Simulation summary

## the reaction Si2H6* → SiH3SiH2* + H* on Si-terminated tetragonal MoSi2(112) precovered with 19.4 Mo per nm², 1.24 nm² cell
RPBE//rev-vdW-DF2 results
remark: not checked against measurements; the surface itself rearranges; the layer rearranges into a lower form than its reference; an adsorbed state may be short-lived; it may split as it lands; a pose with a barely broken bond is lower
reaction energy for separately adsorbed reactants and products: -0.50 eV

## clean ruthenium (10-10) surface, reaction MoO2Cl2 → MoO2Cl* + Cl*, 0.92 nm² supercell
rev-vdW-DF2//r2SCAN+rVV10 results
remark: not checked against measurements; its electronic state is in doubt; r2SCAN+rVV10's magnetism here may be an artefact; the path is probably at a poor site
final-state energy with products adsorbed, relative to reactants at infinite separation: -4.05 eV

## the reaction Ti(CH3CH(CH2)O)(CH3CH(CH3)O)* → Ti(CH3CH(CH3)O)* + CH3CH(CH2)O* on Si/Ti-terminated C54-TiSi2(131) (axes a < b < c)
r2SCAN+rVV10//rev-vdW-DF2 results
remark: this method puts whole depositions too far uphill
reaction energy for separately adsorbed reactants and products: 0.93 eV

## reaction Al(CH3CH(CH2)CH3)2(dmap)* → Al(CH3CH(CH2)CH3)2* + dmap* on Al/Ni-terminated NiAl(110), dmap: 1-dimethylamino-2-propoxide
RPBE//rev-vdW-DF2 results
remark: this method puts whole depositions too far uphill
reaction energy for separately adsorbed reactants and products: 0.35 eV

## CH3CH(CH3)NCCHNC(CH3)CH3(a) → CH3CH(CH3)NCCHN(a) + CH3CCH3(a), CoSi(100), Co/Si termination
optB88-vdW//rev-vdW-DF2 results
remark: not checked against measurements
reaction energy for separately adsorbed reactants and products: 0.18 eV

## ScCp2Cl* + AlCl2* → ScCp2* + AlCl3* on the Al/Sc-terminated Al3Sc(111) surface
rev-vdW-DF2 results
remark: this method puts whole depositions too far uphill
reaction energy for separately adsorbed reactants and products: 0.22 eV

## dissociation step *CHCH(C)O → *CHCHO + *C on the (211) facet of Rh
RPBE//rev-vdW-DF2 results
remark: not checked against measurements
reaction energy for separately adsorbed reactants and products: -1.12 eV

## surface reaction CH2NH_ads → CH2N_ads + H_ads on TiN(100), N/Ti termination
RPBE//rev-vdW-DF2 results
remark: not checked against measurements
reaction energy for separately adsorbed reactants and products: 0.61 eV

## decomposition of adsorbed BC to B and C adatoms on the Al-terminated (110) face of Al3Ta
rev-vdW-DF2 results
remark: not checked against measurements
reaction energy for separately adsorbed reactants and products: 1.61 eV

## AlH3Br* dissociation to AlH3* + Br* on the (110) face of the γ phase of TiAl, Al-terminated
optB88-vdW//rev-vdW-DF2 results
remark: this method puts whole depositions too far uphill; a bond is so stretched that an adsorbate may be little more than its pieces
reaction energy for separately adsorbed reactants and products: 0.56 eV

## adsorbate-free Si(001)-(2×1) strained biaxially by −3.0% in the surface plane, reaction As (second layer) + Si (top layer) → As (top layer) + Si (second layer) (direct exchange between the top two layers; the two bonded atoms swap places directly, with no adatom or vacancy to help), 2.22 nm² surface cell
rev-vdW-DF2//r2SCAN+rVV10 results
remark: not checked against measurements; a bare dimer is flat rather than buckled in some state
energy change of the reaction: -0.93 eV

## reaction CHNH* → CNH* + H* on Si-terminated ZrSi2(021) (axes c < a < b)
r2SCAN+rVV10//rev-vdW-DF2 results
remark: not checked against measurements
reaction energy for separately adsorbed reactants and products: 0.23 eV